First-principles data

Compound & System & Method & Remark & Result \\
\hline
amorphous H12Si108 (a-Si:H, 10 at.% H) & one CH4 molecule, at one cell's bottleneck, centred 1 Å from the nearest atom of the undisturbed glass, closest contact H to Si 2.10 Å, at the transition state & r²SCAN+rVV10 & a learned potential made the glass; bonds of the glass change; what the saddle joins is unconfirmed; the barrier is only a lower bound for its path; one of the path's saddles is unconfirmed, so the barrier may be too low; a lower path may be missing & 13th highest harmonic frequency from the guest-only partial Hessian 270 cm^-1; 14th highest harmonic frequency from the guest-only partial Hessian 230 cm^-1 \\
BPSG oxide with atomic ratios B/Si = 3/14 and P/Si = 2/14 (simulation cell Si28B6P4O75) & one Ar atom, at one cell's lowest site, centred 2.93 Å from the nearest atom of the undisturbed glass, closest contact Ar to O 3.09 Å, at rest & r²SCAN+rVV10 & the glass is a bond-switching model & harmonic vibrational frequency of the guest's highest mode with the glass atoms frozen 90 cm^-1; harmonic wavenumber ν̃ of the 2nd highest guest mode in a rigid glass matrix 80 cm^-1; harmonic wavenumber ν̃ of the 3rd highest guest mode in a rigid glass matrix 50 cm^-1 \\
amorphous Ga2O3 network & one He atom, at one cell's lowest site, centred 2.44 Å from the nearest atom of the undisturbed glass, closest contact He to Ga 2.46 Å, at rest & r²SCAN+rVV10 & a learned potential made the glass & harmonic vibrational frequency of the guest's highest mode with the glass atoms frozen 420 cm^-1; harmonic wavenumber ν̃ of the 2nd highest guest mode in a rigid glass matrix 300 cm^-1; harmonic wavenumber ν̃ of the 3rd highest guest mode in a rigid glass matrix 210 cm^-1 \\
non-crystalline SiCN hydrogenated to 21 at.% H (cell formula Si46N32C26H28) & one CO2 molecule, at one cell's lowest site, centred 1.59 Å from the nearest atom of the undisturbed glass, closest contact O to H 1.94 Å, at rest & r²SCAN+rVV10 & the glass is a bond-switching model; for the intact gas, which may also react with the glass & 7th highest harmonic frequency from the guest-only partial Hessian 140 cm^-1; 8th highest harmonic frequency from the guest-only partial Hessian 120 cm^-1; 9th highest harmonic frequency from the guest-only partial Hessian 70 cm^-1 \\
amorphous SiO2 network & one H2O molecule, at one cell's bottleneck, centred 2.48 Å from the nearest atom of the undisturbed glass, closest contact H to O 1.86 Å, at the transition state & r²SCAN+rVV10 & a learned potential made the glass; the gas only turns or shifts at the saddle; the barrier is only a lower bound for its path; one of the path's saddles is unconfirmed, so the barrier may be too low; the top is approximate, as no saddle converged & harmonic vibrational frequency of the guest's highest mode with the glass atoms frozen 3840 cm^-1; harmonic wavenumber ν̃ of the 2nd highest guest mode in a rigid glass matrix 3730 cm^-1; harmonic wavenumber ν̃ of the 3rd highest guest mode in a rigid glass matrix 1610 cm^-1; 4th highest harmonic frequency from the guest-only partial Hessian 480 cm^-1; 5th highest harmonic frequency from the guest-only partial Hessian 300 cm^-1; 6th highest harmonic frequency from the guest-only partial Hessian 260 cm^-1 \\
amorphous SiBCN with 8% H (modelled as Si28B24N54C8H10) & one triplet O2 molecule, at one cell's bottleneck, in a ring of 7 Si, 4 B and 11 N atoms, centred 1.86 Å from the nearest atom of the undisturbed glass, closest contact O to H 2.14 Å, at the transition state & r²SCAN+rVV10 & the glass is a bond-switching model; the search can miss sites where the gas takes an electron or reacts; for the intact gas, which may also react with the glass & harmonic vibrational frequency of the guest's highest mode with the glass atoms frozen 1570 cm^-1; harmonic wavenumber ν̃ of the 2nd highest guest mode in a rigid glass matrix 280 cm^-1; harmonic wavenumber ν̃ of the 3rd highest guest mode in a rigid glass matrix 260 cm^-1; 4th highest harmonic frequency from the guest-only partial Hessian 170 cm^-1; 5th highest harmonic frequency from the guest-only partial Hessian 130 cm^-1 \\
amorphous Si4O5N2 network & one H2 molecule, at one cell's bottleneck, in a ring of 6 Si, 1 N and 5 O atoms, centred 2.11 Å from the nearest atom of the undisturbed glass, closest contact H to O 2.17 Å, at the transition state & r²SCAN+rVV10 & a learned potential made the glass & harmonic vibrational frequency of the guest's highest mode with the glass atoms frozen 4480 cm^-1; harmonic wavenumber ν̃ of the 2nd highest guest mode in a rigid glass matrix 830 cm^-1; harmonic wavenumber ν̃ of the 3rd highest guest mode in a rigid glass matrix 620 cm^-1; 4th highest harmonic frequency from the guest-only partial Hessian 550 cm^-1; 5th highest harmonic frequency from the guest-only partial Hessian 320 cm^-1 \\
hydrogenated amorphous silicon carbide (SiC:H) with 42% H (modelled as Si40C44H60) & one CH4 molecule, at one cell's lowest site, centred 2.69 Å from the nearest atom of the undisturbed glass, closest contact H to H 2.19 Å, at rest & r²SCAN+rVV10 & the glass is a bond-switching model & 13th highest harmonic frequency from the guest-only partial Hessian 100 cm^-1; 14th highest harmonic frequency from the guest-only partial Hessian 70 cm^-1 \\
amorphous Al2SiO5 & one triplet O2 molecule, at one cell's lowest site, centred 2.49 Å from the nearest atom of the undisturbed glass, closest contact O to Al 2.22 Å, at rest & r²SCAN+rVV10 & a learned potential made the glass; the search can miss sites where the gas takes an electron or reacts & harmonic vibrational frequency of the guest's highest mode with the glass atoms frozen 1580 cm^-1; harmonic wavenumber ν̃ of the 2nd highest guest mode in a rigid glass matrix 280 cm^-1; harmonic wavenumber ν̃ of the 3rd highest guest mode in a rigid glass matrix 220 cm^-1; 4th highest harmonic frequency from the guest-only partial Hessian 160 cm^-1; 5th highest harmonic frequency from the guest-only partial Hessian 110 cm^-1; 6th highest harmonic frequency from the guest-only partial Hessian 80 cm^-1 \\
borosilicate glass with an atomic ratio B:Si = 4:15 (modeled as Si30B8O72) & one H2 molecule, at one cell's lowest site, centred 2.95 Å from the nearest atom of the undisturbed glass, closest contact H to O 2.78 Å, at rest & r²SCAN+rVV10 & the glass is a bond-switching model & harmonic vibrational frequency of the guest's highest mode with the glass atoms frozen 4350 cm^-1; harmonic wavenumber ν̃ of the 2nd highest guest mode in a rigid glass matrix 290 cm^-1; harmonic wavenumber ν̃ of the 3rd highest guest mode in a rigid glass matrix 200 cm^-1; 4th highest harmonic frequency from the guest-only partial Hessian 180 cm^-1; 5th highest harmonic frequency from the guest-only partial Hessian 130 cm^-1 \\
amorphous TiO2 network & one Ne atom, at one cell's lowest site, centred 2.39 Å from the nearest atom of the undisturbed glass, closest contact Ne to O 2.51 Å, at rest & r²SCAN+rVV10 & a learned potential made the glass & harmonic vibrational frequency of the guest's highest mode with the glass atoms frozen 200 cm^-1; harmonic wavenumber ν̃ of the 2nd highest guest mode in a rigid glass matrix 170 cm^-1; harmonic wavenumber ν̃ of the 3rd highest guest mode in a rigid glass matrix 130 cm^-1 \\
fluorosilicate glass (SiOF) with 7% F (modelled as Si36F8O68) & one Ar atom, at one cell's bottleneck, in a ring of 7 Si and 7 O atoms, centred 2.01 Å from the nearest atom of the undisturbed glass, closest contact Ar to O 2.72 Å, at the transition state & r²SCAN+rVV10 & the glass is a bond-switching model & harmonic vibrational frequency of the guest's highest mode with the glass atoms frozen 220 cm^-1; harmonic wavenumber ν̃ of the 2nd highest guest mode in a rigid glass matrix 160 cm^-1 \\
amorphous HfSiO4 network & one Ne atom, at one cell's lowest site, centred 3.07 Å from the nearest atom of the undisturbed glass, closest contact Ne to O 3.09 Å, at rest & r²SCAN+rVV10 & a learned potential made the glass & harmonic vibrational frequency of the guest's highest mode with the glass atoms frozen 60 cm^-1; harmonic wavenumber ν̃ of the 2nd highest guest mode in a rigid glass matrix 50 cm^-1; harmonic wavenumber ν̃ of the 3rd highest guest mode in a rigid glass matrix 30 cm^-1 \\
organosilicate glass (SiCOH) with two methyl groups to three Si (modelled as Si27C18O45H54) & one H2 molecule, at one cell's bottleneck, in a ring of 11 Si and 11 O atoms, centred 1.8 Å from the nearest atom of the undisturbed glass, closest contact H to O 2.29 Å, at the transition state & r²SCAN+rVV10 & the glass is a bond-switching model; the top is approximate, as no saddle converged & harmonic vibrational frequency of the guest's highest mode with the glass atoms frozen 4450 cm^-1; harmonic wavenumber ν̃ of the 2nd highest guest mode in a rigid glass matrix 610 cm^-1; harmonic wavenumber ν̃ of the 3rd highest guest mode in a rigid glass matrix 410 cm^-1; 4th highest harmonic frequency from the guest-only partial Hessian 320 cm^-1; 5th highest harmonic frequency from the guest-only partial Hessian 280 cm^-1 \\
PSG with a 1:8 P:Si atomic ratio (modeled as Si32P4O74) & one N2 molecule, at one cell's bottleneck, in a ring of 9 Si and 9 O atoms, centred 1.45 Å from the nearest atom of the undisturbed glass, closest contact N to O 2.60 Å, at the transition state & r²SCAN+rVV10 & the glass is a bond-switching model & harmonic vibrational frequency of the guest's highest mode with the glass atoms frozen 2500 cm^-1; harmonic wavenumber ν̃ of the 2nd highest guest mode in a rigid glass matrix 270 cm^-1; harmonic wavenumber ν̃ of the 3rd highest guest mode in a rigid glass matrix 240 cm^-1; 4th highest harmonic frequency from the guest-only partial Hessian 200 cm^-1; 5th highest harmonic frequency from the guest-only partial Hessian 150 cm^-1 \\
hydrogenated amorphous silicon nitride (SiN:H) with 20% H (modelled as Si44N62H26) & one CH4 molecule, at one cell's lowest site, centred 1.91 Å from the nearest atom of the undisturbed glass, closest contact H to H 1.91 Å, at rest & r²SCAN+rVV10 & the glass is a bond-switching model & 7th highest harmonic frequency from the guest-only partial Hessian 1360 cm^-1; 8th highest harmonic frequency from the guest-only partial Hessian 1330 cm^-1; 9th highest harmonic frequency from the guest-only partial Hessian 1310 cm^-1; 10th highest harmonic frequency from the guest-only partial Hessian 490 cm^-1; 11th highest harmonic frequency from the guest-only partial Hessian 380 cm^-1; 12th highest harmonic frequency from the guest-only partial Hessian 330 cm^-1 \\
amorphous ZrO2 network & one Ar atom, at one cell's bottleneck, centred 2.23 Å from the nearest atom of the undisturbed glass, closest contact Ar to O 2.59 Å, at the transition state & r²SCAN+rVV10 & a learned potential made the glass; bonds of the glass change; what the saddle joins is unconfirmed; the barrier is only a lower bound for its path & harmonic vibrational frequency of the guest's highest mode with the glass atoms frozen 230 cm^-1; harmonic wavenumber ν̃ of the 2nd highest guest mode in a rigid glass matrix 230 cm^-1 \\
a-SiOCN containing 11 at.% H (Si40O40N18C10H14 cell) & one CH4 molecule, at one cell's bottleneck, in a ring of 9 Si, 6 N and 3 O atoms, centred 1.74 Å from the nearest atom of the undisturbed glass, closest contact H to H 1.84 Å, at the transition state & r²SCAN+rVV10 & the glass is a bond-switching model & 13th highest harmonic frequency from the guest-only partial Hessian 290 cm^-1; 14th highest harmonic frequency from the guest-only partial Hessian 150 cm^-1 \\
a-C:H with a hydrogen content of 36 at.% (simulation cell C96H54) & one HF molecule, at one cell's lowest site, centred 2.1 Å from the nearest atom of the undisturbed glass, closest contact H to C 1.97 Å, at rest & r²SCAN+rVV10 & the glass is a bond-switching model & harmonic vibrational frequency of the guest's highest mode with the glass atoms frozen 3320 cm^-1; harmonic wavenumber ν̃ of the 2nd highest guest mode in a rigid glass matrix 700 cm^-1; harmonic wavenumber ν̃ of the 3rd highest guest mode in a rigid glass matrix 610 cm^-1; 4th highest harmonic frequency from the guest-only partial Hessian 170 cm^-1; 5th highest harmonic frequency from the guest-only partial Hessian 160 cm^-1; 6th highest harmonic frequency from the guest-only partial Hessian 80 cm^-1 \\
Si32C16O48H32 model of organosilicate glass (SiCOH) in which one bridge in four is CH2 & one H2O molecule, at one cell's bottleneck, in a ring of 7 Si and 7 O atoms, centred 2.32 Å from the nearest atom of the undisturbed glass, closest contact H to O 1.78 Å, at the transition state & r²SCAN+rVV10 & the glass is a bond-switching model & 7th highest harmonic frequency from the guest-only partial Hessian 280 cm^-1; 8th highest harmonic frequency from the guest-only partial Hessian 240 cm^-1 \\
hydrogen-free silicon oxycarbide glass with 9 atomic percent carbon (simulated as Si42C10O64) & one H2O molecule, at one cell's lowest site, centred 2.29 Å from the nearest atom of the undisturbed glass, closest contact O to Si 1.96 Å, at rest & r²SCAN+rVV10 & the glass is a bond-switching model; for the intact gas, which may also react with the glass & harmonic vibrational frequency of the guest's highest mode with the glass atoms frozen 3790 cm^-1; harmonic wavenumber ν̃ of the 2nd highest guest mode in a rigid glass matrix 3620 cm^-1; harmonic wavenumber ν̃ of the 3rd highest guest mode in a rigid glass matrix 1580 cm^-1; 4th highest harmonic frequency from the guest-only partial Hessian 750 cm^-1; 5th highest harmonic frequency from the guest-only partial Hessian 500 cm^-1; 6th highest harmonic frequency from the guest-only partial Hessian 380 cm^-1 \\
amorphous organosilicate dielectric (SiCOH) averaging 0.33 methyl groups per silicon atom (simulated as Si30C10O55H30) & one CH4 molecule, at one cell's lowest site, centred 2.52 Å from the nearest atom of the undisturbed glass, closest contact H to H 2.38 Å, at rest & r²SCAN+rVV10 & the glass is a bond-switching model & 13th highest harmonic frequency from the guest-only partial Hessian 120 cm^-1; 14th highest harmonic frequency from the guest-only partial Hessian 100 cm^-1 \\
organosilicate glass (SiCOH) with one methyl group to each Si (modelled as Si22C22O33H66) & one CO molecule, at one cell's lowest site, centred 1 Å from the nearest atom of the undisturbed glass, closest contact O to H 2.65 Å, at rest & r²SCAN+rVV10 & the glass is a bond-switching model & harmonic vibrational frequency of the guest's highest mode with the glass atoms frozen 2180 cm^-1; harmonic wavenumber ν̃ of the 2nd highest guest mode in a rigid glass matrix 150 cm^-1; harmonic wavenumber ν̃ of the 3rd highest guest mode in a rigid glass matrix 100 cm^-1; 4th highest harmonic frequency from the guest-only partial Hessian 90 cm^-1; 5th highest harmonic frequency from the guest-only partial Hessian 80 cm^-1; 6th highest harmonic frequency from the guest-only partial Hessian 70 cm^-1 \\
amorphous SiO2 (OH/Si = 1/6, modeled as Si36O75H6) & one CH4 molecule, at one cell's lowest site, centred 3.13 Å from the nearest atom of the undisturbed glass, closest contact H to O 2.43 Å, at rest & r²SCAN+rVV10 & the glass is a bond-switching model & 7th highest harmonic frequency from the guest-only partial Hessian 1320 cm^-1; 8th highest harmonic frequency from the guest-only partial Hessian 1320 cm^-1; 9th highest harmonic frequency from the guest-only partial Hessian 1310 cm^-1; 10th highest harmonic frequency from the guest-only partial Hessian 250 cm^-1; 11th highest harmonic frequency from the guest-only partial Hessian 220 cm^-1; 12th highest harmonic frequency from the guest-only partial Hessian 180 cm^-1 \\